compound & symmetry & system & functional & result \\
\hline
tetragonal AgLiSO$_4$ & I$\bar{4}$ & mercury replacing silver, 1 of 5 replaced & DFT (PBEsol) & net magnetic moment of the simulation cell (spin only) 1 Bohr magnetons; largest atomic spin magnetic moment 0.413 Bohr magnetons \\
orthorhombic gadolinium aluminate & Imma & neutral oxygen vacancy (5-fold site), supercell size: 40 atoms & DFT (PBEsol) & net magnetic moment of the simulation cell (spin only) 56 Bohr magnetons; largest atomic spin magnetic moment 6.887 Bohr magnetons \\
tetragonal ErBi2O4I & P4/mmm & I_Bi^{×}, 32-atom cell & DFT (r2SCAN) & net magnetic moment of the simulation cell (spin only) 12 Bohr magnetons; largest atomic spin magnetic moment 2.952 Bohr magnetons \\
tetragonal strontium trisulfide & P$\bar{4}$2$_1$m & (100) slab, t$_{film}$ = 6.7 Å & hybrid DFT (HSE06) & mean nearest-neighbour (NN) spacing 2.284 Å; distance between the top and bottom atomic planes of the slab 5.801 Å; shortest interatomic distance 2.036 Å \\
Au3Ag3Ga & P63/m & (10-11) surface, 7.6 Å film & DFT (LDA) & DOS within ~0.2 eV of E$_F$ 0.413 states/eV per atom \\
rhombohedral AlPdCaGe & R3m & - & DFT (r2SCAN) & computed energy band gap 0.00 eV \\
cubic AlRhIrMg & F$\bar{4}$3m & (110) slab, t$_{film}$ = 10.7 Å & DFT (r2SCAN) & γ$_{surf}$ 2.13 J/m^2 \\
orthorhombic AgW & Cmme & (001) slab, t$_{film}$ = 9.3 Å & HSEsol & electron work function 4.64 eV \\